* GeTe in P63mc, no. 186: DFT-r2SCAN electronic permittivity by r2SCAN 7.77; vs lab value: GeTe (R3m): electronic permittivity 36 (295 K)
* PtHg in P4/mmm: linear response in PBEsol electron-phonon coupling λ 0.15
* InGaSeS in P-3m1, no. 164: rev-vdW-DF2 volume 25.9 Å³/atom
* ZrOSCl6 in P-1: DFT-HSE06 calculated least direct gap 4.56 eV